- MgCs6Ge6Si2 in Pa-3, cubic: DFT-HSE06 computed band gap 2.09 eV
- SrSiO3 in Pm-3m: DFT-HSE06 computed band gap 4.73 eV